Simulation summary

According to GGA-PBEsol, Pt3Hg(111) surface (Pm-3m) (film 11.5 angstroms in thickness) has a density of states within about 0.2 eV of the Fermi level of 1.013 states/eV per atom. According to GGA-PBE, a film with its surfaces parallel to the (110) planes of CoFe (roughly 10 Å in thickness, outermost Fe sites occupied by Pd) has a density of states within about 0.2 eV of the Fermi level of 0.855 states/eV per atom, a spin polarisation near the Fermi level of -60.34 % and a largest spin moment on one atom of 2.686 μB. At the r2SCAN meta-GGA level, a film with its surfaces parallel to the (100) planes of indium monoantimonide (InSb) (roughly 12 Å in thickness, outermost Sb sites occupied by N) (remark: doubtful) shows a density of states within about 0.2 eV of the Fermi level of 0.281 states/eV per atom. According to GGA-PBE, Ag2NiSn(100) surface (P4/nmm) (film 4.2 angstroms in thickness) (remark: doubtful) has a density of states within about 0.2 eV of the Fermi level of 0.630 states/eV per atom. According to r2SCAN meta-GGA, NbMoCN(11-20) surface (P3m1) (film 8.8 angstroms in thickness) has a density of states within about 0.2 eV of the Fermi level of 0.366 states/eV per atom. According to GGA-PBE, LiBC5(010) surface (Amm2) (film 3.8 angstroms in thickness) has a density of states within about 0.2 eV of the Fermi level of 0.171 states/eV per atom. According to PBE+D2, rutile vanadium(IV) oxide (P4_2/mnm) has a density of states within about 0.2 eV of the Fermi level of 0.491 states/eV per atom, a spin polarisation near the Fermi level of 91.07 % and a largest spin moment on one atom of 0.813 μB. At the GGA-PBEsol level, ordered InP0.5Sb0.5(11-20) surface (R-3m) (film 7.9 angstroms in thickness) (remark: doubtful) shows a density of states within about 0.2 eV of the Fermi level of 0.487 states/eV per atom. According to GGA-PBEsol, a film with its surfaces parallel to the (100) planes of cobalt monogermanide (CoGe) (thickness ≈ 11 Å) has a density of states within about 0.2 eV of the Fermi level of 0.717 states/eV per atom. At the revPBE+D3(BJ) level, the (110) surface of β-brass (CuZn) (Pm-3m) (18.8 Å film) shows a density of states within about 0.2 eV of the Fermi level of 0.277 states/eV per atom. At the GGA-PBEsol level, the (110) surface of L10 CoPt (P4/mmm) (11.4 Å film) shows a density of states within about 0.2 eV of the Fermi level of 1.314 states/eV per atom, a spin polarisation near the Fermi level of -77.41 % and a largest spin moment on one atom of 2.111 μB. According to GGA-PBEsol, HfTiN (Cmmm) has a density of states within about 0.2 eV of the Fermi level of 0.461 states/eV per atom. According to WC, an atomically thin sheet of LaYC2I2 (Cm) (layer count 1) has a density of states within about 0.2 eV of the Fermi level of 0.288 states/eV per atom. At the GGA-PBE level, ordered W0.5Mo0.5Si2(100) surface (C2/m) (film 15.6 angstroms in thickness) shows a density of states within about 0.2 eV of the Fermi level of 0.278 states/eV per atom. At the DFT-LDA level, a film with its surfaces parallel to the (110) planes of zirconium monosulfide (ZrS) (roughly 8 Å in thickness, outermost S sites occupied by Te) shows a density of states within about 0.2 eV of the Fermi level of 0.872 states/eV per atom. At the DFT-LDA level, sodium ferrite (NaFeO2) (R-3m) shows a density of states within about 0.2 eV of the Fermi level of 0.876 states/eV per atom, a mean Fermi velocity of 0.514 10⁵ m/s, a spin polarisation near the Fermi level of -100 % and a largest spin moment on one atom of 0.929 μB. In the lab, NaFeO2 (β, Pna21) shows an ordered moment of 4.2 μB (for Fe, 290 K).